Within r2SCAN+rVV10, NaAcSe$_2$ (space group I4$_1$/amd) is found to have an energy above hull (E$_{hull}$) of 0.0 meV per atom, an energy of cohesion of 4.59 eV/atom, a density of 5.60 g/cm³ and a spin-orbit-corrected formation energy per atom of -1.997 eV/atom.